Simulation summary

Task: estimate the rev-vdW-DF2 with HSE06 band edges result for a Ce_Ga center in monoclinic gallium oxide (Wyckoff letter i, multiplicity 4, first shell of 6 O, mean neighbour distance 2.00 Å, atoms exchanged with the pure elements) (remark: not checked against measurements).
Answer: formation energy with Fermi level in mid gap -3.29 eV and most stable charge with Fermi level in mid gap 1 e

Q: What does HSE06 hybrid DFT give for a Fe_C center in cubic diamond (carbon) (Δμi = 0 for all elements, relative to the elemental phases) (remark: a hybrid suits this metal reservoir poorly; not checked against measurements)?
A: The formation energy with Fermi level in mid gap is 6.73 eV, the most stable charge with Fermi level in mid gap is 0.00 e, the formation energy with Fermi level at valence band top (charge +1) is 6.33 eV, the formation energy with Fermi level at valence band top (charge 0) is 6.73 eV and the formation energy with Fermi level at valence band top (charge -1) is 10.72 eV.

Task: estimate the HSE06 hybrid DFT result for an In_Al center in ScAl₇N₈ (Cm, #8) (ordered-alloy cell, site 2a, N coordination number 4, mean distance to these N atoms 1.91 Å, with elemental reference states as the atomic chemical potentials) (remark: not checked against measurements).
Answer: formation energy with Fermi level in mid gap 3.39 eV, most stable charge with Fermi level in mid gap 0.00 e, formation energy with Fermi level at valence band top (charge 0) 3.39 eV, formation energy with Fermi level at valence band top (charge -1) 8.56 eV and formation energy with Fermi level at valence band top (charge -2) 13.75 eV

Q: What does r²SCAN with HSE06 band edges give for a Co_B center in c-boron nitride (Δμi = 0 for all elements, relative to the elemental phases) (remark: not checked against measurements)?
A: The formation energy with Fermi level in mid gap is 6.78 eV and the most stable charge with Fermi level in mid gap is -1 e.

Task: estimate the rev-vdW-DF2 with HSE06 band edges result for a Ge_As center in zinc-blende aluminum arsenide (F4̄3m, #216) (Δμi = 0 for all elements, relative to the elemental phases) (remark: not checked against measurements).
Answer: formation energy with Fermi level in mid gap 1.62 eV and most stable charge with Fermi level in mid gap -1 e

Q: What does HSE06 hybrid DFT give for a Fᵢ center in magnesium aluminate spinel (Fd3̄m, #227) (Δμi = 0 for all elements, relative to the elemental phases) (remark: a lower state may be missing; not checked against measurements)?
A: The formation energy with Fermi level in mid gap is 0.43 eV, the most stable charge with Fermi level in mid gap is -1 e and the formation energy with Fermi level at valence band top (charge -1) is 4.02 eV.

Task: estimate the HSE06 hybrid DFT result for a Zr_Pb center in tetragonal perovskite lead titanate (Δμi = 0 for all elements, relative to the elemental phases) (remark: a hybrid suits this metal reservoir poorly; not checked against measurements).
Answer: formation energy with Fermi level in mid gap -5.62 eV, most stable charge with Fermi level in mid gap 2 e, formation energy with Fermi level at valence band top (charge +2) -8.77 eV and formation energy with Fermi level at valence band top (charge +1) -6.06 eV

Task: estimate the rev-vdW-DF2 with HSE06 band edges result for a Ge_Hf center in HZO (Cmmm, #65) (Δμi = 0 for all elements, relative to the elemental phases) (remark: not checked against measurements).
Answer: formation energy with Fermi level in mid gap 6.24 eV and most stable charge with Fermi level in mid gap 0.00 e

Task: estimate the rev-vdW-DF2 with HSE06 band edges result for a Cl_C center in boron carbide (Cm, #8) (Wyckoff site 2a, coordination number 4 with B ligands, mean distance 1.56 Å, each chemical potential equal to the energy per atom of the pure element) (remark: not converged with the cell's size; not checked against measurements).
Answer: formation energy with Fermi level in mid gap 6.31 eV and most stable charge with Fermi level in mid gap 1 e

Task: estimate the rev-vdW-DF2 with HSE06 band edges result for an Er_Si center in zinc-blende GeSi (Δμi = 0 for all elements, relative to the elemental phases) (remark: the guest's 4f shell is frozen; not checked against measurements).
Answer: formation energy with Fermi level in mid gap 1.46 eV and most stable charge with Fermi level in mid gap -1 e

Q: What does HSE06 hybrid DFT give for Nb on La's site in hexagonal La2O3 (P-3m1) (with the pure elements as reservoirs) (remark: a hybrid suits this metal reservoir poorly; not checked against measurements)?
A: The formation energy with Fermi level in mid gap is 1.68 eV, the most stable charge with Fermi level in mid gap is 2 e, the formation energy with Fermi level at valence band top (charge +2) is -3.59 eV, the formation energy with Fermi level at valence band top (charge +1) is 0.22 eV, the formation energy with Fermi level at valence band top (charge -1) is 8.77 eV and the formation energy with Fermi level at valence band top (charge -2) is 13.78 eV.

Q: What does HSE06 hybrid DFT give for a Tiᵢ center in aluminum antimonide (F4̄3m, #216) (Δμi = 0 for all elements, relative to the elemental phases) (remark: a lower state may be missing; a hybrid suits this metal reservoir poorly; not checked against measurements)?
A: The formation energy with Fermi level in mid gap is 0.87 eV, the most stable charge with Fermi level in mid gap is 1 e, the formation energy with Fermi level at valence band top (charge +2) is -0.26 eV, the formation energy with Fermi level at valence band top (charge +1) is -0.01 eV and the formation energy with Fermi level at valence band top (charge 0) is 1.64 eV.

Q: What does rev-vdW-DF2 with HSE06 band edges give for a C_B center in zinc-blende boron arsenide (Δμi = 0 for all elements, relative to the elemental phases) (remark: not checked against measurements)?
A: The formation energy with Fermi level in mid gap is 2.63 eV and the most stable charge with Fermi level in mid gap is 1 e.

Q: What does r²SCAN with HSE06 band edges give for a C_In center in wurtzite indium nitride (P6₃mc, #186) (Δμi = 0 for all elements, relative to the elemental phases) (remark: an unsure finite-size correction; not checked against measurements)?
A: The formation energy with Fermi level in mid gap is 2.90 eV and the most stable charge with Fermi level in mid gap is 1 e.

Task: estimate the r²SCAN with HSE06 band edges result for a Pd_Ti center in rutile titanium dioxide (P4₂/mnm, #136) (Δμi = 0 for all elements, relative to the elemental phases) (remark: not checked against measurements).
Answer: formation energy with Fermi level in mid gap 8.76 eV and most stable charge with Fermi level in mid gap 0.00 e

Q: What does rev-vdW-DF2 with HSE06 band edges give for a Sb_Sn center in cassiterite (tin dioxide) (Δμi = 0 for all elements, relative to the elemental phases) (remark: not checked against measurements)?
A: The formation energy with Fermi level in mid gap is -0.20 eV and the most stable charge with Fermi level in mid gap is 1 e.